Formula  Space group  Case  Method  Remark  Result
Au2HfHgLi2  Cm  -  BEEF-vdW  doubtful: the cell and its end members may not have kept one structure  energy of mixing from HfAu4Hg and HfLi4Hg in the C2/m structure -242.9 meV/atom
F11Hf2NaV  C2/m  Br incorporated on the F sublattice (site 1 of 5), 1/22 substitution  r2SCANh  doubtful  calculated widest gap near the Fermi level 3.133 eV
NbPd  P4/mmm  (110) surface, 11.8 Å film  HSE06  -  density of states within about 0.2 eV of the Fermi level 0.598 states/eV per atom
CGeSi2  C2  (1 0 0) face, 17.2 Å thin film  LDA  -  electron affinity 4.87 eV